According to r2SCAN+rVV10, layered hexagonal (held flat) AlN with Lu on 33.3% of the cation sites (clamped to the wurtzite phase's (0001) plane at +2% biaxial strain, one quasi-random Al32Lu16N48 cell) has a Q_Bader(Al), mean of 2.50 e, a Q_Bader(Lu), mean of 1.91 e and a Q_Bader(N), mean of -2.30 e. According to RPBE, Ru substituting for Ni at the (110) twin boundary in MnP-type NiSi (1.47 solute atoms per nm²) (remark: not checked against measurements) has an E_seg at the most stable site vs. the same site type in bulk NiSi (negative if bound) of -0.10 eV. According to HSE06 ΔSCF on r2SCAN+rVV10 geometries, a surface O atom (bonded to Si, and to O of the adsorbate; 5.5 Å below the adsorbate-free surface's top heavy atom) beside adsorbed atomic O on trimethylsilylated α-cristobalite SiO₂(101) (2.4 OSiMe3/nm², 2.4 OH/nm²) (coverage = 0.61/nm2) (remark: its lab check passed, but had no case like this; one of several forms of this termination; at best metastable, as a reacted form is lower; a bond of the surface opens; less sure, as electrons probably drifted into a level that the hole pulls down) has an O 1s core-electron binding energy (CEBE) from the adsorbate-free substrate's vacuum level on a scale anchored to one measured line of 538.39 eV and an oxygen 1s core-electron binding energy shift (ΔCEBE) from the same level in the substrate of 1.16 eV. At the B3LYP-D4/C-PCM level, the aqueous B–O cleavage intermediate of B(OH)₂-OB(OH)₂ (cluster model for B₂O₃) with OH⁻ as the attacking species (3 further explicit waters, etchant at 1 mol/L, associative path; at this point: adduct) shows a boron–oxygen separation along the bond to the leaving group of 1.503 Å. According to ωB97M-V//ωB97X-D3(BJ), gaseous ZnMe(OtBu) (name: (tert-butoxo)(methyl)zinc) has an energy change of the cation on relaxation from the neutral geometry of -0.37 eV. At the RPBE//rev-vdW-DF2 level, the dissociation of MoOI₄* into MoI₄* and O* on Si-terminated hexagonal MoSi₂(101̄1) (remark: this method puts whole depositions too far uphill; the surface itself rearranges) shows a reaction energy with each species adsorbed separately of -0.64 eV. At the RPBE + a Boltzmann size-effect model level, C15 ZrMo₂ (Fd3̄m) (monocrystalline, zero surface specularity, mean over crystallographic orientations) (remark: not checked against measurements; its bulk resistivity comes from a calculation that missed its lab check) shows a line resistivity at 295 K (5 nm CD, aspect ratio 1) of 37.2 μΩ-cm, a line resistivity at 295 K (10 nm CD, aspect ratio 1) of 25.2 μΩ-cm, a line resistivity at 295 K (20 nm CD, aspect ratio 1) of 19.1 μΩ-cm and a line resistivity at 295 K (50 nm CD, aspect ratio 1) of 15.6 μΩ-cm. At the r2SCAN-D4//ωB97X-D3(BJ) level, the gas-phase dissociative electron attachment e⁻ + EtSH → CH3CH2S + H⁻ (parent molecule: ethanethiol) (remark: not checked against measurements) shows a thermochemical threshold at 0 K of 2.88 eV. According to RPBE on rescaled r2SCAN geometries, an unsupported 1.24-nm-thick nanosheet with (100) faces, made of CoSi₂ (Fm3̄m) (conduction along [011] at 300 K, ordered array of 7.1 nitrogen adatoms per nm² on the upper face of 9 atomic layers ending in silicon on both sides) (remark: not checked against measurements) has a ballistic conductance normalised to width of 8.77 G₀/nm, a G_ballistic/A of 0.541 ×10¹⁵ S/m², a ballistic conductance per unit area relative to bulk of 0.690, a conductivity relative to bulk at the same constant relaxation time of 0.585 and a ballistic conductance relative to the clean film along the same crystal direction of 0.634. At the HISS + one-dimensional multiphonon theory with HSE06 coupling level, a gold–antimony defect pair (AuSi–SbSi) in Si-I (N↑ − N↓ equivalent to 2 μB at q = 0 and 1 μB at q = -1) (remark: the spin is unsure; from an extrapolated curve; other routes probably dominate; such values missed their lab check badly, and real capture can be far faster) shows a hole capture cross section by direct multiphonon emission at room temperature for the defect in charge state -1 of 2.3e-24 cm². According to B2GP-PLYP-D3(BJ)//ωB97X-D3(BJ), the gas-phase dissociative ionization e⁻ + SeO2Cl2 → SeO2Cl⁺ (rearranged) + Cl + 2 e⁻ (remark: not checked against measurements) has a thermochemical threshold at 0 K of 11.56 eV. At the PBEsol on r2SCAN+rVV10 geometries level, the perovskite polymorph of SrHfO₃ (+1% biaxial strain in the (001) film plane, Pnma symmetry, axes of the pseudocubic cell with a ≤ b) (remark: this method missed its lab check) shows an ion-clamped dielectric constant in the a direction of 4.45, a bb component of the electronic dielectric tensor of 4.45 and a c-axis electronic dielectric constant of 4.41. According to ωB97M-V//ωB97X-D3(BJ), the gas-phase dissociative electron attachment e⁻ + GaH(NMe2)2 → GaH(NMe2)⁻ + NMe2 (remark: not checked against measurements) has a thermochemical threshold at 0 K of 1.82 eV. At the transition-state theory on optB88-vdW//r2SCAN+rVV10 (no better than guessing on published processes) level, the initial uptake of (cyclopentadienyl)tris(dimethylamido)hafnium with no inhibitor on bare Cu(111) vs. a-TiO₂ (4.1 OH/nm²) (gas-phase precursor at a pressure of 10 Pa) (remark: r2SCAN+rVV10 missed its lab check on sticking probabilities; first steps on ideal surfaces, not a film's selectivity; one patch of a glass that a learned potential made; this approach missed its lab check on selectivity; uptake on Cu(111) may be too high; uptake on TiO2 may be too high) shows a log10 uptake rate on Cu(111) minus log10 uptake rate on TiO₂ at 150 °C of -0.1, a log10 uptake rate on Cu(111) minus log10 uptake rate on TiO₂ at 250 °C of -0.8 and a log10 uptake rate on Cu(111) minus log10 uptake rate on TiO₂ at 350 °C of -1.6. According to r2SCAN+rVV10, a free-standing HfO₂ slab (parent phase: polar orthorhombic Pca21, orientation: (111), cation layers: 5) (polar direction c, strained +1.5% along both in-plane directions, no surface passivation) (remark: not checked against measurements; the k-mesh can miss a band edge) has an IP of the P+ surface of 5.28 eV, an ionization energy of the negative polar surface of 7.10 eV, an electron affinity of the positive polar surface of 2.33 eV, an electron affinity (negative polarization face) of 4.15 eV and a theoretical band gap E_g (counting any surface states) of 2.95 eV. According to r2SCAN-D4//ωB97X-D3(BJ), the gas-phase dissociative electron attachment e⁻ + MoCpCl(CO)2 → MoCp(CO)2⁻ + Cl (remark: not checked against measurements; a ground state's spin is unsure) has a thermochemical threshold at 0 K of 2.35 eV.